Simulation summary

[SevenNet-l3i5 (machine-learned potential)] Sb4S3Te3 in No. 8 (remark: without LO-TO splitting): ω_max(Γ) = 252 cm-1